First-principles data

Within HSE06, the tin–barium complex (Sn_Hf–Ba_Hf) in monoclinic hafnium dioxide in P21/c (charge -1, spin 1/2, about C1 symmetry, nucleus: Hf with 8 O at 2.05 to 2.85 Å, 2.14 Å from the atom with the most spin) (remark: the isotropic part lacks core polarization) is found to have a Hf-177 isotropic HFCC of -10.5 MHz and a dipolar ¹⁷⁷Hf hyperfine coupling constant T (A∥ = a_iso + 2T) of -0.53 MHz. Within HSE06, the scandium–nitrogen complex (Sc_Hf–N_O) in ordered Hf0.5Zr0.5O2 in Pc (polar orthorhombic phase, Hf and Zr in alternate (001) planes, charge +1, spin 1/2, on the O site with 2 Hf and 1 Zr at a mean 2.11 Å, about C1 symmetry, nucleus: Hf with 7 O at 2.08 to 2.29 Å, 3.1 Å from the atom with the most spin) (remark: the isotropic part lacks core polarization) is found to have a Hf-177 isotropic HFCC of 25.6 MHz and a dipolar ¹⁷⁷Hf hyperfine coupling constant T (A∥ = a_iso + 2T) of 2.42 MHz.